First-principles data

Compound; Symmetry; System; Method; Remark; Result
Ni2Pt2Co3Mn; P-4m2, #115; at a pressure of 4 GPa; WC; -; net moment 1.30 μB per atom
IrBa2O6; Fm-3m, #225; biaxially strained by +4.5% in the (110) plane; HSE06; doubtful: the cell isn't fully relaxed; volume 16.0 Å³ per atom
Co2Ni3Pt3Al4; Pm; at 5 GPa; EAM (force field); doubtful: it relaxed to a cell whose proportions differ from the given one's by over 8%; volume 13.0 Å³ per atom
NiNa3O2; P42/mnm, #136; in the ferromagnetic phase; PBEsol; -; net moment 0.17 μB per atom